DFT results

r2SCAN+rVV10 + spin-orbit coupling run on Hf_Mo in free-standing monolayer 2H-MoTe2 (remark: its spin or shape changed in this method; such values missed their lab check) finished: transition level above valence band (+1/0) = -0.23 eV, transition level below conduction band (+1/0) = 1.26 eV, transition level relative to the vacuum level (+1/0) = -5.17 eV, transition level above valence band (0/-1) = 0.37 eV, transition level below conduction band (0/-1) = 0.67 eV, transition level relative to the vacuum level (0/-1) = -4.58 eV
r²SCAN run on substitutional N at the O site in amorphous Ga2O3, O site, first coordination shell in the undefected structure: 3 Ga at 1.86, 1.89, 1.96 Å (remark: a learned potential made the glass; not checked against measurements, and a related check on crystals missed; one site in one model) finished: transition level above valence band (+1/-1) = 0.82 eV
r2SCAN with HSE06 band edges run on HfO2 (Pca21), interstitial Ti (remark: a lower state may be missing; less sure for a partly filled d or f shell; a charge may not be stable; the host's gap may be too narrow) finished: transition level above valence band (+2/+1) = 4.21 eV, transition level below conduction band (+2/+1) = 1.87 eV, transition level above valence band (+1/0) = 4.43 eV, transition level below conduction band (+1/0) = 1.65 eV
r²SCAN run on O interstitial in amorphous In-Ga-Zn-O (In:Ga:Zn = 4:2:3), site optimized at q = 0 to a peroxide unit, with In neighbors 2.11 and 2.29 Å from one O and 2.17 and 2.21 Å from the other (remark: a learned potential made the glass; not checked against measurements, and a related check on crystals missed; one site in one model) finished: transition level above valence band (0/-2) = 0.76 eV
DD-RSH-CAM run on orthorhombic GeSe, antimony-on-selenium substitution (remark: may be too deep; this method missed its lab check) finished: transition level above valence band (0/-1) = 0.29 eV, transition level below conduction band (0/-1) = 1.00 eV
r2SCAN+rVV10 with HSE06 band edges + a hydrogenic model with r2SCAN's band mass run on 1T-HfS2 (P-3m1), interstitial Na (remark: a lower state may be missing) finished: transition level above valence band (+1/0) = 1.83 eV, transition level below conduction band (+1/0) = 0.02 eV
G₀W₀@r2SCAN + r2SCAN relaxation energies run on fluorite CeO2, nitrogen interstitial (remark: a lower state may be missing; r2SCAN misplaces the host's 4f levels; the host's gap may be too narrow; not converged with the cell's size; not checked against measurements) finished: transition level above valence band (+3/+2) = 0.95 eV, transition level above valence band (+2/+1) = 1.55 eV
dielectric-dependent range-separated hybrid r2SCAN run on adsorbed Ni atom (Ni_ad) on free-standing monolayer 1T-PtS2 (remark: the same atoms are lower as another defect; such values missed their lab check) finished: transition level above valence band (+1/0) = 1.60 eV, transition level below conduction band (+1/0) = 1.56 eV, transition level relative to the vacuum level (+1/0) = -5.67 eV, transition level above valence band (0/-1) = 2.26 eV, transition level below conduction band (0/-1) = 0.90 eV, transition level relative to the vacuum level (0/-1) = -5.00 eV
HSE run on low quartz (SiO2), defect pair of interstitial oxygen and an arsenic-on-silicon substitution, most stable configuration of each charge state (remark: not checked against measurements) finished: transition level above valence band (0/-1) = 2.76 eV, pressure coefficient of the transition level's height above the valence band (0/-1) = 105 meV/GPa, pressure coefficient of the transition level's depth below the conduction band (0/-1) = 0 meV/GPa
DD-RSH-CAM run on Ge-I, substitutional sulfur atom (remark: an unsure finite-size correction; spin-orbit coupling matters here, and is left out; this method missed its lab check) finished: transition level above valence band (+1/0) = 0.40 eV, transition level below conduction band (+1/0) = 0.31 eV [experiment: Ge (Fd-3m): defect level below the conduction band = 0.3 eV (for S, donor (+/0), substitutional)]
DD-RSH-CAM run on LiNbO3-type LiTaO3, nickel interstitial (remark: a lower state may be missing; less sure for a partly filled d or f shell; this method missed its lab check) finished: transition level above valence band (+4/+3) = 1.22 eV, transition level below conduction band (+4/+3) = 5.40 eV, transition level above valence band (+3/+2) = 1.55 eV, transition level below conduction band (+3/+2) = 5.07 eV, transition level above valence band (+2/0) = 6.35 eV, transition level below conduction band (+2/0) = 0.28 eV
DD-RSH-CAM run on 2H-MoSe2, carbon-on-selenium substitution finished: transition level above valence band (0/-1) = 0.83 eV, transition level below conduction band (0/-1) = 0.55 eV
DD-r2SCAN run on zinc-blende GaAs (F-43m), ruthenium interstitial, most stable configuration of each charge state finished: transition level above valence band (+2/+1) = 0.22 eV, pressure coefficient of the transition level's height above the valence band (+2/+1) = 2 meV/GPa, pressure coefficient of the transition level's depth below the conduction band (+2/+1) = 112 meV/GPa
HSE run on O interstitial in amorphous In-Ga-Zn-O (In:Ga:Zn = 1:4:1), at a site where it rests at charge 0 as a peroxide ion, with O bonded to Zn at 1.96 Å, Ga at 2.08 Å, and O bonded to Ga at 1.88 Å, Zn at 2.08 Å (remark: a learned potential made the glass; not checked against measurements, and a related check on crystals missed; one site in one model) finished: transition level above valence band (0/-2) = 2.20 eV
G₀W₀@r2SCAN + r2SCAN+rVV10 relaxation energies run on h-BN (P63/mmc), tantalum interstitial (remark: a lower state may be missing; spin-orbit coupling matters here, and is left out; less sure for a partly filled d or f shell; the host's gap may be too narrow; not converged with the cell's size; not checked against measurements) finished: transition level above valence band (0/-1) = 5.05 eV
r2SCAN with HSE06 band edges run on cuprite (Cu2O), tungsten-on-copper substitution (remark: spin-orbit coupling matters here, and is left out; less sure for a partly filled d or f shell; a charge may not be stable) finished: transition level above valence band (+1/0) = 1.21 eV, transition level below conduction band (+1/0) = 0.82 eV, transition level above valence band (0/-1) = 1.42 eV, transition level below conduction band (0/-1) = 0.61 eV
r2SCAN+rVV10 run on single S-for-Mo substitution in a freestanding 2H-MoS2 monolayer strained in plane to εxx = εyy = −2% (remark: such values missed their lab check) finished: transition level above valence band (+1/0) = 0.08 eV, transition level below conduction band (+1/0) = 1.95 eV, transition level relative to the vacuum level (+1/0) = -6.02 eV, transition level above valence band (0/-1) = 1.34 eV, transition level below conduction band (0/-1) = 0.68 eV, transition level relative to the vacuum level (0/-1) = -4.76 eV
DD-RSH-CAM run on sinoite (Si2ON2), copper-on-silicon substitution (remark: less sure for a partly filled d or f shell; the host's gap may be too wide; this method missed its lab check) finished: transition level above valence band (+1/0) = 1.59 eV, transition level below conduction band (+1/0) = 6.52 eV, transition level above valence band (0/-1) = 2.63 eV, transition level below conduction band (0/-1) = 5.48 eV, transition level above valence band (-1/-2) = 3.03 eV, transition level below conduction band (-1/-2) = 5.08 eV
r²SCAN run on wurtzite GaN (P63mc), interstitial Ga, net spin 1 μB at charge +2 and 0 μB at charge +1 (remark: this method missed its lab check) finished: transition level above valence band (+2/+1) = 1.52 eV, transition level below conduction band (+2/+1) = 0.85 eV
rev-vdW-DF2 run on intralayer S_i in freestanding 1L-WS2 (2H, biaxial strain ε = +2%) (remark: the same atoms are lower as another defect; one charge is never the lowest in HSE06 (negative U); an unsure charge correction; such values missed their lab check) finished: transition level above valence band (-1/-2) = 1.92 eV, transition level below conduction band (-1/-2) = -0.47 eV, transition level relative to the vacuum level (-1/-2) = -3.95 eV
r2SCAN with HSE06 band edges run on Pb2ZrTiO6 (R3m), arsenic interstitial (remark: a lower state may be missing; the guest may have taken a host atom's site; the host's gap is unsure) finished: transition level above valence band (-1/-3) = 2.70 eV, transition level below conduction band (-1/-3) = 1.18 eV
HSE run on single-atom Mo adsorbate on the Se face of unsupported Janus 2H MoSSe monolayer (remark: the same atoms are lower as another defect; such values missed their lab check) finished: transition level above valence band (+1/0) = 1.08 eV, transition level below conduction band (+1/0) = 1.03 eV, transition level relative to the vacuum level (+1/0) = -4.99 eV, transition level above valence band (0/-1) = 2.57 eV, transition level below conduction band (0/-1) = -0.47 eV, transition level relative to the vacuum level (0/-1) = -3.49 eV
dielectric-dependent range-separated hybrid r2SCAN run on Si_In in free-standing monolayer InSe (remark: depends on the cell's size; such values missed their lab check) finished: transition level above valence band (0/-1) = 3.03 eV, transition level below conduction band (0/-1) = 0.15 eV, transition level relative to the vacuum level (0/-1) = -3.92 eV
HSE run on sphalerite ZnSe, phosphorus-on-zinc substitution (remark: a charge may not be stable; the host's gap may be too narrow) finished: transition level above valence band (+3/+2) = 0.27 eV, transition level below conduction band (+3/+2) = 2.15 eV, transition level above valence band (+2/+1) = 0.44 eV, transition level below conduction band (+2/+1) = 1.98 eV